Calculated properties

According to r²SCAN, BaSn4O2(BO3)2 in P-1 has a net magnetization of 0.0 Bohr magnetons per atom.